Calculated properties

| compound | symmetry | system | functional | remark | highest-frequency Γ mode without LO–TO splitting [cm^-1] |
|---|---|---|---|---|---|
| B2 MnNi | - | +1.6% uniaxial strain along [110] | PET-OMat-S (machine-learned potential) | without LO-TO splitting | 246 |
| Ca2TlIO6 | R3 | - | PBEsol | without LO-TO splitting | 660 |
| Be₂LiNaSb₂ | P3̄m1 | +1.2% uniaxial strain along [11-20] | AM05 | without LO-TO splitting | 473 |
| MgLu3O | Pm-3m | - | HSE06 | without LO-TO splitting | 349 |
| Cd3ZnSe3Te | Cm | +0.75% uniaxial strain along [100] | Stillinger-Weber (force field) | without LO-TO splitting | 297 |
| ZnCd₃Se₂Te₂ | Amm2 | - | Stillinger-Weber (force field) | without LO-TO splitting | 291 |
| In₄HgSb₄S | R3m | - | PBEsol | without LO-TO splitting | 292 |
| Al₄NAsSb₂ | R3m | - | r2SCAN | without LO-TO splitting | 702 |
| NiTe | R-3m | +2% uniaxial strain along [1-100] | HSE06+D3(BJ) | without LO-TO splitting | 256 |
| Ga₃Sc₄Si₅ | Cm | - | PET-OMat-S (machine-learned potential) | without LO-TO splitting | 320 |
| LaTiTaO6 | P-31c | - | r²SCAN+D3(BJ)-ATM | without LO-TO splitting | 760 |
| NbAuAl | I4mm | - | PET-OMAD-S (machine-learned potential) | without LO-TO splitting | 320 |